First-principles data

r2SCAN+rVV10 run on Pt(111) with a terrace F coverage of 0.9 nm⁻², etch step *PtF4 + *F → PtF5(g) (the Pt is an adatom, and takes F from the terrace), 1.07 nm² cell (remark: its electronic state is in doubt; the initial surface has a lower form; the open-shell product is less sure) finished: ΔZPE of reaction with the products at infinite separation = 0.01 eV
r2SCAN + Boltzmann transport with a constant relaxation time run on palladinite (PdO), r2SCAN structure (remark: this method missed its lab check on Hall coefficients for a constant mean free path; it has a gap, or nearly one, in some functional, so may be no metal; the mean Hall coefficient's sign depends on the scattering that is assumed) finished: initial slope dρ_H/dB of the ordinary Hall resistivity for B ∥ a at 295 K (negative if electron-like) = -19.4 ×10⁻¹⁰ m³/C, 295 K low-field ordinary Hall coefficient (B along c, electrons negative, holes positive) = 27.7 ×10⁻¹⁰ m³/C, ordinary Hall coefficient R_0 in the weak-field limit at 295 K, averaged over directions (negative for electron-like carriers) = -3.71 ×10⁻¹⁰ m³/C
ωB97M(2)//PBE0-D3(BJ) run on gas-phase reaction Se(NEtMe)2 + H2O → Se(NEtMe)(OH) + HNEtMe (remark: not checked against measurements; the barrier from the reactants' complex may be much higher) finished: Δ‡H (one step, 298 K, from separated reactants) = 122.8 kJ/mol
rev-vdW-DF2 run on SiH2Br adsorbed on Si-terminated ZrSi2(021) (axes c < a < b) (remark: this method missed its lab check) finished: formation energy taking SiH4(g), HBr(g) and H2(g) as reference states = -1.95 eV